{"formula": "β-Ga2O3 (C2/m) with 4.17% Ce occupancy of the Ga sublattice (N_Ce = 1.6×10²¹ cm⁻³)", "case": "neutral dopant in a periodic supercell, site coordinated by 6 O, undoped r2SCAN lattice parameters, Cs site symmetry, without SOC", "xc": "r²SCAN", "remark": "not checked against measurements; dopant states pin the Fermi level, so the carrier count is an estimate", "EF − EC (rigid-band approximation, undoped host at the same electron concentration) [eV]": 0.566, "DOS at the Fermi level in the rigid-band approximation (undoped host, same electron density) [per eV per cm³]": 9.7e+20}
{"formula": "decomposition of SiBrN(CH3)2* to N(CH3)2* + SiBr* on the Si-terminated (10-11) facet of hexagonal-phase MoSi2", "xc": "r2SCAN+rVV10//rev-vdW-DF2", "remark": "not checked against measurements", "ΔEr (each adsorbed species calculated separately) [eV]": -0.10}
{"formula": "gaseous SiF3(dmae)", "case": "name: (2-dimethylaminoethoxy)trifluorosilane", "xc": "ωB97M-V//ωB97X-D3(BJ)", "energy change on relaxation and rearrangement of the cation after vertical ionization [eV]": -2.36}
{"formula": "amorphous In-Ga-O with In:Ga = 2:1", "case": "O atom (bonded to 2 In and 1 Ga; to 3 In and 1 Ga without the defect; 2.87 Å from the defect) at an O vacancy (charge +2; the missing O was bonded to 1 In and 2 Ga; nearest metals Ga at 2.1 Å, In at 2.4 Å, Ga at 2.6 Å, In at 3.3 Å and In at 3.3 Å)", "xc": "LAK on r2SCAN geometries", "remark": "such values missed their lab check; a learned potential made the glass", "¹⁷O C_Q [MHz]": -3.33}
{"formula": "clean CoSi2(111) with the surface stacking sequence Si/Co/Si", "case": "Cl atom (bonded to Si of the surface; one of 2 alike) of reacted WCl5 (split into Cl2W (on Co and Si), 2 × Cl (on Si) and Cl (on Co and Si)), areal coverage of 0.91 per square nanometer", "xc": "r2SCAN ΔSCF on r2SCAN+rVV10 geometries", "remark": "its lab check passed, but had no case like this; other products may be lower", "Cl 2p3/2 core-level binding energy (CLBE, Fermi-level reference, aligned to one measured peak) [eV]": 198.21}
{"formula": "gallium phosphide GaP", "case": "N at the P position, charge 0, Td symmetry, local vibrational mode: the only one, 3-fold degenerate", "xc": "r²SCAN", "isotopic shift in harmonic frequency on replacing the defect's ¹⁴N with ¹⁵N [1/cm]": -14.6}
{"formula": "Ge", "case": "substitutional Ti, net magnetization 1 μB (q = -1), 2 μB (q = -2), metastable geometry for q = -1", "xc": "HSE06", "remark": "it has rearranged away from the named sites; a lower state was found; one charge would lose its carrier to a band; this level is far from its measurements", "ε(−1/−2) − Ev [eV]": 0.85, "Ec − ε(−1/−2) [eV]": -0.05, "experimental value": "Ge (Fd-3m): defect level below the conduction band 0.228 eV (for Ti, double acceptor -/2-, substitutional, apparent activation energy, DLTS), defect level below the conduction band 0.228 eV (for Ti, double acceptor, -/2-, substitutional, apparent activation energy, DLTS)"}
{"formula": "hydroxylated monoclinic HfO2(-111), with 2.3 terminal OH and 2.3 bridging OH per nm²", "case": "Cl atom (bonded to Hf of the surface; accepting an H bond from O) of reacted Si2Cl6 (split into Cl5Si2 (on Hf and O) and Cl (on Hf)), coverage 0.76 per nm²", "xc": "r2SCAN on r2SCAN+rVV10 geometries", "remark": "other products may be lower", "ground-state q_Bader(Cl) [e]": -0.69, "Bader charge on Cl in the core-hole state, including the charge of the hole [e]": 0.04, "Bader electrons gained by the adsorbate upon core-hole creation (overestimates the charge transfer)": 0.23}
{"formula": "OH-terminated α-cristobalite SiO2(101) bearing 4.9 single Si–OH groups per square nanometer", "case": "Hf atom (in Cl3HHfInO2; bonded to O and 3 Cl, and to O of the surface) of the adsorbed product of the step In-O-H* + HfCl4 → In-O-HfCl3* + HCl (earlier: InMe3 binds at O-H and loses Me as CH4, then H2O replaces the grafted group's Me with OH, releasing CH4 (twice)), areal coverage of 0.61 per square nanometer", "xc": "PBEsol ΔSCF on r2SCAN+rVV10 geometries", "remark": "not checked against measurements; the product may have lower forms; less sure for a transition metal in a compound", "ΔEB(Hf 4f7/2) relative to Hf bound to 4 Cl in HfCl4(g) [eV]": -1.47}
{"formula": "orthorhombic perovskite YScO3", "xc": "HSE06 on r2SCAN+rVV10 geometries", "calculated energy gap [eV]": 6.36, "experimental value": "YScO3 (phase not stated): band gap 5.8 eV (film, co-sputtered on Ge)"}
{"formula": "bixbyite In2O3", "sg": "Ia-3", "case": "Al on In's site next to interstitial H, charge +1, on the In site with 6 O at 2.18 Å, atom: O with 1 H at 0.98 Å, 1 Al at 2.05 Å, 3 In at 2.29 to 2.62 Å and 1 O at 2.59 Å, 1.0 Å from the defect", "xc": "HSE06 ΔSCF on r2SCAN geometries", "remark": "such values missed their lab check", "change in oxygen 1s binding energy from its perfect-crystal value [eV]": 2.19}
{"formula": "Sn_6/Si(100)-p(2×2), clean, asymmetric dimers", "case": "lowest-energy isomer identified, without surface reaction", "xc": "HSE06+D3(BJ)//r2SCAN+rVV10", "remark": "the same calculation in r2SCAN+rVV10 missed its lab check; may include a change of the surface itself; a larger cell may hold a lower, longer shape; the program warned about an electronic state; the flat form isn't level", "energy per atom to break the cluster up completely into isolated adatoms on the surface [eV]": 0.34}
{"formula": "bare TiN(100) slab", "case": "reaction [C4H9S]* + ZrCl4 → Cl* + [C4H9S]ZrCl3 at a full inhibitor layer of butanethiol (bound by BuSH → C4H9S* + ½ H2; 5.6 per nm²), at a gas pressure of 10 Pa, in a 1.78 nm² simulation cell", "xc": "transition-state theory on r2SCAN+rVV10", "remark": "not checked against measurements; from a constrained structure, not a true saddle; in the adsorbed product the ligand only bridges to the surface; other bonds change too; the reference layer relaxed to a lower form; the top may be a constrained point on the way into the layer; with estimated vibrations", "log10 of net reaction events per site per second at 150 °C, disregarding competing reactions": -29.1, "log10 of net reaction events per site per second at 250 °C, disregarding competing reactions": -23.6, "log10 of net reaction events per site per second at 350 °C, disregarding competing reactions": -19.8}
{"formula": "the product complex of the gas-phase ligand exchange In(CH3)3 + SiH2Cl2 → In(CH3)2Cl + SiH2ClCH3", "case": "singlet", "xc": "ωB97X-D3(BJ)", "r_Si–C (bond formed during the reaction) [Å]": 1.85, "Mayer bond index of the Si-C bond that the reaction creates": 1.15}
{"formula": "Cd-doped tetragonal (P42/nmc) Hf0.5Zr0.5O2 with Cd on 6.25% of cation sites and compensating vacancies on 3.12% of O sites", "case": "relaxed lattice parameters and positions (zero stress), one Hf15Zr15Cd2O62 SQS, no configurational averaging", "xc": "r²SCAN", "remark": "the same calculation in r2SCAN+rVV10 missed its lab check; the tetragonal cell is distorted, and is tetragonal only on average", "energy referenced to the polar Pca21 structure [meV per formula unit]": -3.5}
{"formula": "third transition state in the aqueous cleavage of the Si-Ge bond of SiH(GeH3)2-GeH3 (a cluster model of SiGe) by water", "case": "3 further explicit waters, in pure water, associative path; at this point: 2 H transfers", "xc": "B3LYP-D4/C-PCM", "silicon–germanium separation along the bond to the leaving group [Å]": 4.132, "absolute value of the imaginary frequency [1/cm]": 1324}
{"formula": "4H-SiC", "case": "Mo at the Si position, 4H, Si(k) site, neutral charge state, 2 unpaired electrons, defect concentration 1×10²⁰ cm⁻³", "xc": "r2SCAN + T-matrix and Boltzmann transport", "remark": "this method missed its lab check; leaves out scattering by the defect's spin or reorientation", "mean phonon-defect scattering rate at 2 THz (force-constant perturbation only) [ns⁻¹]": 0.19, "mean phonon-defect scattering rate at 3 THz (force-constant perturbation only) [ns⁻¹]": 1.1, "mean phonon-defect scattering rate at 4 THz (force-constant perturbation only) [ns⁻¹]": 4.8, "mean phonon-defect scattering rate at 6 THz (force-constant perturbation only) [ns⁻¹]": 120, "mean phonon-defect scattering rate at 8 THz (force-constant perturbation only) [ns⁻¹]": 120, "mean phonon-defect scattering rate at 12 THz (force-constant perturbation only) [ns⁻¹]": 46}
{"formula": "amorphous InGaZnO4 with 6.9 OH per nm²", "case": "reaction O-H* + Ru(EtCp)2 → O-Ru(EtCp)* + EtCpH (Ru(EtCp)2 = bis(ethylcyclopentadienyl)ruthenium), 1.16 nm² cell, gas at 10 Pa", "xc": "transition-state theory on r2SCAN+rVV10", "remark": "this method missed its lab check on sticking probabilities; one patch of a glass that a learned potential made; the slab has a lower form", "lg(k_rev/s⁻¹), T = 250 °C": 7.0, "log10 of the fraction of impinging molecules that react at 250 °C": -15.3}
{"formula": "reaction of adsorbed cyclo[CCHCH(O)CHCH] with adsorbed O to adsorbed cyclo[CCCH(O)CHCH] and OH on Ir(211)", "xc": "harmonic transition-state theory on RPBE//rev-vdW-DF2", "log₁₀(k1/s⁻¹), forward step, per site with θ = 1 for each adsorbed reactant, T = 200 °C": -6.4, "log₁₀(k1/s⁻¹), forward step, per site with θ = 1 for each adsorbed reactant, T = 300 °C": -3.0, "log₁₀(k1/s⁻¹), forward step, per site with θ = 1 for each adsorbed reactant, T = 400 °C": -0.5, "log10(k_rev/s⁻¹) at 300 °C, per site at unit coverages": -0.9}
{"formula": "dissociation of adsorbed CH2CC into adsorbed CHCC and H on Mo(321)", "xc": "r2SCAN+rVV10//rev-vdW-DF2", "remark": "not checked against measurements", "ΔEr (each adsorbed species calculated separately) [eV]": -0.64}
{"formula": "amorphous multicomponent oxide with In, Ga and Zn cations in a mole ratio of 4:2:3", "case": "O atom (of those within 4 Å) whose 1s level changes most at an O vacancy holding one H (charge +1)", "xc": "r²SCAN", "remark": "such values missed their lab check; a learned potential made the glass; some sites include a lasting rearrangement of the glass", "mean magnitude of the ¹⁷O quadrupolar coupling constant C_Q over 18 sites [MHz]": 3.42, "18-site minimum of the magnitude of C_Q = eQV_zz/h for O-17 [MHz]": 1.69, "maximum absolute nuclear quadrupole coupling constant C_Q of oxygen-17 among 18 sites [MHz]": 6.38, "standard deviation (1σ) of the magnitude of the ¹⁷O quadrupolar coupling constant C_Q over 18 sites [MHz]": 1.51}
{"formula": "amorphous TiO2", "case": "reaction Ti-O + H2 → Ti-H + H-O of one molecule with one Ti-O bond, at one 1.83 Å bond picked for a low transition state, with the attacked Ti bonded to 6 O, and the leaving O to 2 Ti at an angle of 146° to the bond", "xc": "transition-state theory on r2SCAN+rVV10", "remark": "not checked against measurements; a learned potential made the glass; other bonds change too; the search is unsure in glasses with a metal; reducing the cations instead may be far more favourable; the attacked bond doesn't fully break; a higher saddle may lie on the way; no tunnelling or back reaction", "lg k at 400 °C (rate constant k in s⁻¹, reactant molecule already beside the bond)": 6.1, "log10 of the number of reactions per bond per second at 400 °C when equilibrated with the gas at 1 bar": -2.8, "lg k at 900 °C (rate constant k in s⁻¹, reactant molecule already beside the bond)": 8.6, "log10 of the number of reactions per bond per second at 900 °C when equilibrated with the gas at 1 bar": 1.1}
{"formula": "gas-phase reaction CH3NNH → CH3 + NHN", "xc": "a collision-limit estimate on ωB97M(2)//PBE0-D3(BJ) with Lindemann falloff", "remark": "not checked against measurements", "log₁₀ kub (s⁻¹), upper bound at T = 300 °C and p(N2) = 100 Pa": -5.7}
{"formula": "monoclinic Nb6C5", "case": "r2SCAN-optimized geometry with lattice parameters c < a < b", "xc": "PBEsol + Boltzmann transport with a constant relaxation time", "remark": "the same calculation in r2SCAN missed its lab check on Hall coefficients for a constant mean free path", "orientation-averaged normal Hall coefficient at 295 K (low field, negative for n-type conduction) [×10⁻¹⁰ m³/C]": -1.55}
{"formula": "the gas-phase dissociation RuCl2Br → RuClBr + Cl", "xc": "ωB97M-V//ωB97X-D3(BJ)", "remark": "not checked against measurements", "energy required to break the bond at T = 0 K [eV]": 2.38}
{"formula": "gas-phase reaction Ge(NEtMe)4 → GeH(NEtMe)3 + MeN=CHMe", "xc": "ωB97M(2)//PBE0-D3(BJ)", "remark": "not checked against measurements", "single-step enthalpy barrier at 298 K [kJ/mol]": 292.8}
{"formula": "aqueous cleavage of the Si-O bond of Si(OH)2-O in the ring Si(OH)2O(Si(OH)2O)2 (a cluster model of strained SiO2) by HF2⁻", "case": "3 additional explicit H₂O, etchant at 1 mol L⁻¹, associative reaction path", "xc": "ωB97M-V/SMD//B3LYP-D4", "remark": "this method missed its lab check", "gas-phase electronic component of the free-energy barrier at 25 °C [kJ/mol]": -10.0, "continuum solvation term of the activation Gibbs energy ΔG‡ at 25 °C [kJ/mol]": 60.3, "zero-point vibrational energy (ZPVE) contribution to the Gibbs energy of activation at 25 °C [kJ/mol]": -3.7, "ΔH‡_thermal (25 °C, excl. ZPE) [kJ/mol]": -1.8, "entropic contribution (−TΔS‡) to the Gibbs free energy of activation at 25 °C [kJ/mol]": 3.7}
{"formula": "the gas-phase reaction SiF4(SMe2) → SiF4 + Me2S", "xc": "r2SCAN-D4//PBE0-D3(BJ)", "remark": "not checked against measurements; a ligand is only loosely held", "bond-breaking enthalpy at 298 K [kJ/mol]": 16.0}
{"formula": "amorphous Al2O3 with 7.2 OH per nm²", "case": "MoCl5 adsorbed on a full inhibitor layer of acetylacetone (enol) (bound by Hacac + OH* → C5H7O2* + H2O; 3.6 per nm²), less one molecule per cell,, 1.11 nm² cell", "xc": "r2SCAN+rVV10", "remark": "not checked against measurements; a better pose may have been missed; one patch of a glass that a learned potential made; the adsorbed precursor has a lower state, perhaps behind a barrier; the slab has a lower form", "E_ads of the molecule (negative = bound) [eV]": -0.75}
{"formula": "W(110) (clean surface)", "case": "C atom (in C4H4; bonded to H and C, and to 3 W of the surface) of reacted thiophene (split into C4H4 (on W) and S (on W)), areal coverage of 0.88 per square nanometer", "xc": "r2SCAN+rVV10", "remark": "other products may be lower", "internuclear distance of the carbon-hydrogen bond [Å]": 1.14, "carbon–carbon bond length [Å]": 1.44, "length of the shortest bond from carbon to surface tungsten [Å]": 2.15, "maximum bond length r_max(C–W_surf) [Å]": 2.41, "height above the topmost non-hydrogen atom of the adsorbate-free surface [Å]": 1.6}
{"formula": "hydroxylated m-ZrO2(-111) with 4.5 bridging OH/nm²", "case": "tetrakis(dimethylamido)hafnium adsorbed on a full inhibitor layer of trimethoxy(propyl)silane (bound by Si(nPr)(OMe)3 + H* → SiC5H13O2* + CH4O; 2.3 per nm²), less one molecule per cell,, cell footprint 1.33 nm²", "xc": "r2SCAN+rVV10", "remark": "not checked against measurements", "E_ads of the molecule (negative = bound) [eV]": -2.36}
{"formula": "HN(CH3)2* on the N-terminated ε-TaN(10-11) surface", "xc": "detailed balance with unit sticking on RPBE//rev-vdW-DF2", "remark": "the same calculation in rev-vdW-DF2 missed its lab check on binding energies", "log10 of the desorption rate constant in s⁻¹ at 200 °C": 6.0, "log10 of the desorption rate constant in s⁻¹ at 300 °C": 7.8, "log10 of the desorption rate constant in s⁻¹ at 400 °C": 9.1}